Computed values

| Crystal | Symmetry | Functional | Cell volume per atom [A^3/atom] |
|---|---|---|---|
| chalcopyrite CuBS2 | - | HSE06+D3 | 14 |
| Sc23GdTe12Se24 | Pmm2 | r2SCAN+rVV10 | 27 |